Computed values

rhombohedral bismuth chromium telluride (BiCrTe2) [R-3m, No. 166]
functional: r²SCAN + SOC
orbital magnetic moment of chromium with spins along c: 0.023 Bohr magnetons
orbital magnetic moment of tellurium with spins along c: 0.021 Bohr magnetons
μ_orb of Bi (spins ∥ a): 0.005 Bohr magnetons
μ_orb of Te (spins ∥ a): 0.016 Bohr magnetons

orthorhombic V-Rh-Pd compound VRhPd2 [Pmmn, No. 59]
functional: r²SCAN + SOC
magnetocrystalline anisotropy coefficient: 0.17 MJ/m³
E_MAE: 0.059 meV per magnetic atom

non-crystalline Si3N4, cobalt on the silicon site, EF = E_VBM, μ_Co = E(fcc Co), μ_Si = E(elemental Si), energies per atom, average over sites
functional: r²SCAN
remark: the same calculation in HSE06 failed its lab check in oxides; a learned potential made the glass
formation energy in charge state 0: 4.69 eV
formation energy in charge state -1: 5.04 eV
formation energy in charge state -2: 6.51 eV
formation energy in charge state -3: 9.68 eV

monoclinic barium scandium aluminum oxide (Ba6Sc2Al4O15) [P2/c, No. 13], nitrogen on the oxygen site, 2e site, x = 0, y = 0.72, z = 0.25, in the growth limit that most favours the defect
functional: r²SCAN with HSE06 band edges
formation energy E_f of the defect with charge +1 for a Fermi level at the top of the valence band: 0.30 eV